1. Al8 Y1 Zr3 in P3m1: r2SCAN formation energy from the elements -0.59 eV per atom
2. Ge5 Si7 in Pmm2: PBEsol formation energy from the elements 0.02 eV per atom